Q: What does r²SCAN give for LaIrZn3 (Cmcm, no. 63)?
A: The minimum Ir–Zn interatomic distance is 2.52 Å, the distance between nearest zinc atoms is 2.56 Å and the minimum La–Ir interatomic distance is 3.00 Å.

Task: estimate the r²SCAN result for Ag2CoV2S6 (C2/m, no. 12).
Answer: minimum Co–S interatomic distance 2.26 Å, minimum V–S interatomic distance 2.29 Å and minimum Ag–S interatomic distance 2.35 Å

Task: estimate the r²SCAN result for Yb2HgO4 (C2/m, no. 12).
Answer: minimum Hg–O interatomic distance 1.99 Å and minimum Yb–O interatomic distance 2.18 Å

Task: estimate the r²SCAN result for Sc3OsZn2 (Cmmm).
Answer: minimum Sc–Os interatomic distance 2.74 Å and minimum Sc–Zn interatomic distance 2.84 Å

Q: What does r²SCAN give for LaPrZr2O7 (Imma, no. 74)?
A: The minimum Zr–O interatomic distance is 2.10 Å, the minimum La–O interatomic distance is 2.34 Å and the minimum Pr–O interatomic distance is 2.34 Å.

Q: What does r²SCAN give for Y5Ag (P4/mmm, no. 123)?
A: The minimum Y–Ag interatomic distance is 3.16 Å and the distance between nearest yttrium atoms is 3.56 Å.

Q: What does r²SCAN give for Cu9Al2Ge (P4/mmm, no. 123)?
A: The minimum Cu–Al interatomic distance is 2.57 Å, the distance between nearest copper atoms is 2.57 Å and the minimum Cu–Ge interatomic distance is 2.58 Å.

Task: estimate the r²SCAN result for Ni4Rh7Ir (P-1).
Answer: minimum Ni–Rh interatomic distance 2.57 Å, distance between nearest rhodium atoms 2.57 Å and minimum Ni–Ir interatomic distance 2.63 Å